Ca3Nb3Ir6AlZn2 (F222) / PBEsol+SOC / DOS within ~0.4 eV of EF: 0.595 states/eV per atom / enthalpy of mixing ΔH_mix from the I-4m2 end members CaNbIr2Al and CaNbIr2Zn: -4.578 meV per atom
Sn6GeSi5 (Pm), Sb substituting for Si (site 3 of 5), 1 in 10 / SG4 / DOS within ~0.4 eV of EF: 0.175 states/eV per atom
orthorhombic Mo4C3Si (No. 25) / HISS / DOS within ~0.4 eV of EF: 0.250 states/eV per atom
rhombohedral W3Mo3RuIr (No. 146), copper-on-iridium substitution, 1 in 4 / r²SCAN-L / DOS within ~0.4 eV of EF: 0.979 states/eV per atom
rhombohedral BaSi2 (No. 166), arsenic-on-silicon substitution (site 2 of 2), 1 in 16 / TASK / DOS within ~0.4 eV of EF: 0.192 states/eV per atom
monoclinic Ta2ZnBr6 (No. 12) / vdW-DF2 (remark: doubtful: the average over energy may be far from the value at the Fermi level itself, and can even change the other way) / DOS within ~0.4 eV of EF: 0.409 states/eV per atom
cubic Pt7Cu (No. 225), bismuth-on-copper substitution, 1 in 4 / rev-vdW-DF2 / DOS within ~0.4 eV of EF: 1.112 states/eV per atom
TiMo3S6Se2 (Pmm2) / DFT-LDA / DOS within ~0.4 eV of EF: 0.371 states/eV per atom